First-principles data

According to rev-vdW-DF2, an ordered monolayer of the phosphonic acid C6H7O3P (R-PO(OH)2 → RPO3H* + ½ H2, R = phenyl) on bare Nb(110) (5.21 molecules per nm², 2 per cell) (remark: this kind of calculation missed its lab check; a packing that reacted further is lower, so the layer may not last) has a monolayer thickness (from the uncoated surface's top atom to the molecules', not counting H) of 7.2 Å.
According to HSE06, C on N's site next to Ga on Al's site in wurtzite AlN (P63mc) (in its lowest form at each charge) (remark: not checked against measurements) has a change in formation energy at a hydrostatic volume change of -1.5% (charge 0) of 113 meV, a change in formation energy at a hydrostatic volume change of +1.5% (charge 0) of -111 meV, a change in formation energy at -2% biaxial strain in the (001) plane (charge 0) of 255 meV, a change in formation energy at +2% biaxial strain in the (001) plane (charge 0) of -311 meV, a change in formation energy at -1% strain under uniaxial stress along [100] in the most favourable orientation (charge 0) of 46 meV and a change in formation energy at +1% strain under uniaxial stress along [100] in the most favourable orientation (charge 0) of -63 meV.
At the rev-vdW-DF2 level, Al(CH3)I2* → AlI2* + CH3* on D0₂₃ ZrAl3(110) (Al-terminated) (remark: this method missed its lab check) shows an activation barrier from the adsorbed reactant of 0.06 eV and an energy of the transition state relative to the gas-phase reactant of -1.95 eV.
According to HSE06 on r2SCAN geometries, a Zn atom (neighbours O at 1.96, 2.00, 2.12 and 2.20 Å; H at 1.88 Å; nearest metal Zn at 2.74 Å; 1.88 Å from the defect) at an O vacancy holding one H (charge 0; as H on metal; the missing O was bonded to 4 Zn; nearest metals Zn at 1.9 Å, Zn at 1.9 Å, Zn at 2.2 Å, Zn at 2.7 Å and Zn at 2.9 Å) in amorphous oxide of Ga and Zn in the atomic ratio 1:5 (remark: not checked against measurements; a learned potential made the glass; it may ionize in a larger cell; the isotropic part lacks core polarization; this form is never the stable one in HSE06) has an isotropic ⁶⁷Zn hyperfine coupling of 22.4 MHz, a principal ⁶⁷Zn hyperfine value (smallest in size) of 20.9 MHz, a principal ⁶⁷Zn hyperfine value (middle in size) of 21.4 MHz and a principal ⁶⁷Zn hyperfine value (largest in size) of 24.7 MHz.
At the r²SCAN level, Σ3 (111)[1-10] symmetric tilt grain boundary of CsCl-structured RuAl with substitutional Ta on Al sites (3.24 solute atoms/nm²) (remark: the solute's site lies off the boundary plane) shows a shortest Ta-Ru distance of 2.59 Å, a shortest Ta-Al distance of 3.02 Å, a Bader charge of the Ta solute of 1.38 e and an expansion normal to the boundary, relative to the clean one of 0.12 Å.
According to RPBE//rev-vdW-DF2, Cu(P(CH3)3)(acac) adsorbed on Al-terminated θ-CuAl2(001) precovered with 15.9 Al per nm² (1.83 nm² cell, acac: acetylacetonate) (remark: the same calculation in rev-vdW-DF2 missed its lab check on clean surfaces; an adsorbed state may be short-lived; a bond is so stretched that an adsorbate may be little more than its pieces; the clean surface was searched harder than the layer; it binds differently on the clean surface) has a change in adsorption energy from the clean surface (positive if weaker) of 1.01 eV.
At the HSE06 on r2SCAN geometries level, an O atom (bonded to 2 In and 2 Ga; 3.93 Å from the defect) at interstitial H (charge -1; as a hydroxyl; nearest metals Ga at 2.3 Å, Ga at 2.4 Å, In at 2.6 Å, In at 2.8 Å and Ga at 3.0 Å) in amorphous In-Ga oxide (In:Ga = 2:1) (remark: such values missed their lab check; a learned potential made the glass; it may ionize in a larger cell; metals trap two of the electrons, and in HSE06 such forms are almost never as stable as charge +1; includes a lasting rearrangement of the glass; the sign means little, as η is near 1) shows a quadrupole coupling C_Q of ¹⁷O of -1.94 MHz.
At the r2SCAN ΔSCF level, the (Li_i–Zn_Ga) defect complex in β-Ga2O3 (C2/m) (charge 0, on the Ga site with 6 O at 1.94 to 2.07 Å, atom: O with 2 Ga at 1.81 Å and 1 Zn at 1.91 Å, 1.9 Å from the defect) (remark: such values missed their lab check) shows a core-level O 1s binding-energy shift (relative to the same site in the perfect crystal) of -0.39 eV, a core-level O 1s binding-energy shift (relative to the mean over O's sites in the perfect crystal) of -0.27 eV, an initial-state part of the O 1s shift (relative to the same site in the perfect crystal) of -0.47 eV and a final-state (screening) part of the O 1s shift (relative to the same site in the perfect crystal) of 0.08 eV.
At the rev-vdW-DF2 level, the reaction BH2N(C(CH3)(NCH(CH3)2))(CH(CH3)2)* → BHN(C(CH3)(NCH(CH3)2))(CH(CH3)2)* + H* on Cu(111) (remark: this method missed its lab check; a lower, chelated state may have been missed) shows an activation barrier from the adsorbed reactant of 0.64 eV.
At the PBE0-D3(BJ)/SMD//B3LYP-D4 level, the reaction of Si(OH)3-OH with the HF2⁻ ion in water that breaks the Si-O bond (1 M etchant, 6 more waters treated explicitly, associative channel, distinct from the lowest-lying path found) (remark: this method missed its lab check) shows a Gibbs energy barrier at 25 °C (largest rise from the reactants or any minimum reached first) of 60.1 kJ/mol.
At the ωB97M-V/SMD//B3LYP-D4 with no outer waters level, [Zr(C4H5NO4)(OH)2(H2O)2]⁰(aq) (pentagonal bipyramidal, singlet, ligand bound by 1 amine N and 2 carboxyl O; ligand, in any protonation state: iminodiacetate) shows an intrinsic atomic orbital charge on Zr of 1.71 e, an intrinsic atomic orbital charge on the iminodiacetate ligand of -1.15 e, a mean intrinsic atomic orbital charge per hydroxide ligand of -0.46 e, a mean intrinsic atomic orbital charge per water ligand of 0.18 e and an intrinsic atomic orbital charge on the most positive H of 0.442 e.
According to transition-state theory on PBEsol with r2SCAN+rVV10's prefactor, a single Al adatom at a B step (with a triangular microfacet) of Ag(111) (remark: the same calculation in r2SCAN+rVV10 missed its lab check on barriers; the adatom is metastable, as it's lower once it enters or rearranges the surface) has a rate per path of hopping along the step's foot (25 °C) of 3.5e+07 s⁻¹, a rate per path of hopping along the step's foot (100 °C) of 3.5e+08 s⁻¹, a rate per path of hopping along the step's foot (250 °C) of 4.8e+09 s⁻¹ and a rate per path of hopping along the step's foot (400 °C) of 2.1e+10 s⁻¹.